DFT results

A bismuth-for-germanium substitution (Bi_Ge) in tetragonal C2GeSi (space group P-4m2, #115) (1/8 substitution) was studied in PBE, where its substitution energy equals 4.40 eV.
orthorhombic MgSeTe4Zn4 (space group Imm2, #44) was studied in PBE, where its formation energy equals -0.57 eV per atom.
A neutral Mn vacancy in VMnB4 (space group Pmmm) (24-atom cell) was studied in LDA, where its density of states within about 0.4 eV of the Fermi level equals 0.429 states/eV per atom, its spin polarisation near the Fermi level equals 3.94 %, its net spin moment of the cell equals 3.931 μB and its largest spin moment on one atom equals 1.861 μB.
hexagonal NiPd (space group P-6m2, #187) was studied in r2SCAN, where its density of states within about 0.2 eV of the Fermi level equals 1.434 states/eV per atom, its mean Fermi velocity equals 2.394 10⁵ m/s, its spin polarisation near the Fermi level equals -81.85 % and its largest spin moment on one atom equals 0.932 μB.
Within PET-OMat-S (machine-learned potential), a neutral nitrogen self-interstitial (N_i) in rock-salt HfN (space group Fm-3m, #225) (N-rich limit, 32-atom supercell) is found to have a formation energy of 2.84 eV.
B2 MnNi (110) (space group Pm-3m, #221) (10.1 Å thick film) was studied in PBE, where its net magnetic moment equals 2.17 μB per atom.
The (010) surface of GeSnO4 (space group Cmmm) (13.1 Å film) was studied in HSE06@PBE, where its electron affinity equals 6.28 eV.
Within r2SCAN, a neutral missing carbon atom (V_C) (next to 1 Nb, 4 Ta and 1 Ti) in tetragonal C3NbTaTi (space group I4mm, #107) (30-atom supercell, elemental reference states) is found to have a formation energy of 0.66 eV.